freestanding (101)-oriented Hf0.5Zr0.5O2 thin film 8 cation layers thick, cut from the ferroelectric orthorhombic Pca2_1 phase, polar axis c, Hf and Zr in alternate planes, with 1 NH3 taken up on each face per 37 Å² cell | r²SCAN+rVV10 (remark: not checked against measurements; it may have no barrier to the lower form; sensitive to the arrangement of H; only metastable; the k-mesh can miss a band edge) | electron affinity from the bulk CBM at the positive polar surface 1.04 eV | electron affinity from the bulk CBM at the negative polar surface 2.93 eV
a free-standing (201) film of 8 cation layers cut from antipolar orthorhombic (Pbca) HfO2, indexed on a 10.0 × 5.2 × 5.0 Å cell, with 6 H2O taken up on each face per 74 Å² cell | r²SCAN+rVV10 (remark: not checked against measurements; some molecules are loosely bound and turn easily; sensitive to the arrangement of H; the k-mesh can miss a band edge) | mean electron affinity χ of the two faces, referenced to the bulk conduction band minimum 1.90 eV
a free-standing (100) film of 6 cation layers cut from polar orthorhombic (Pca21) ZrO2, polar axis c, with 1 × (3 O replaced by 2 N) on each face per 26 Å² cell | HSE06 on r²SCAN+rVV10 geometries (remark: not checked against measurements; the k-mesh can miss a band edge) | mean electron affinity χ of the two faces, referenced to the bulk conduction band minimum 3.25 eV